First-principles data

We ran DFT-HSE06 on the (110) surface of BaSn2O3 [C2/c] (5.0 Å film) and found that its calculated energy band gap is 2.53 eV.
We ran DFT-HSE06 on tetragonal Ti<sub>2</sub>Ni (101) [I4/mcm, No. 140] (film 13.2 angstroms in thickness) and found that its calculated energy band gap is 0.00 eV.
We ran DFT-HSE06 on hexagonal Na<sub>2</sub>AgAuTe<sub>2</sub> (11-20) [P-6m2, No. 187] (film 7.0 angstroms in thickness) and found that its calculated energy band gap is 2.24 eV.
We ran PBEsol+DMFT on cubic NbCo<sub>4</sub>Ag [F-43m, No. 216] and found that its calculated energy band gap is 0.00 eV.
When monoclinic SrTeF<sub>6</sub> (010) [C2/m, No. 12] (film 9.5 angstroms in thickness) is calculated with HISS+SOC, the calculated energy band gap is 4.83 eV.
When monoclinic Na<sub>2</sub>HOBr [P2<sub>1</sub>/m, No. 11] is calculated with HISS+SOC, the calculated energy band gap is 5.33 eV.
When the (100) surface of BaIrNiAs2 [I-4m2] (4.0 Å film) is calculated with DFT-HSE06, the calculated energy band gap is 0.00 eV.
We ran HISS+SOC on the (100) surface of ScAgSe2 [P212121] (4.0 Å film) and found that its calculated energy band gap is 3.07 eV.
When monoclinic WSnS<sub>2</sub>Te<sub>2</sub> [Cm, No. 8] is calculated with DFT-HSE06, the calculated energy band gap is 0.00 eV.
We ran DFT-HSE06 on tetragonal Cs<sub>2</sub>TeCl<sub>4</sub>Br<sub>2</sub> (100) [I4/mmm, No. 139] (film 15.1 angstroms in thickness) and found that its calculated energy band gap is 3.21 eV.
When orthorhombic Sn<sub>4</sub>Cd<sub>2</sub>Te<sub>3</sub>S<sub>3</sub> [Amm2, No. 38] is calculated with OFR2, the calculated energy band gap is 0.00 eV.
When orthorhombic Y<sub>4</sub>ZnGa<sub>3</sub> [Imm2, No. 44] is calculated with DFT (LDA), the calculated energy band gap is 0.00 eV.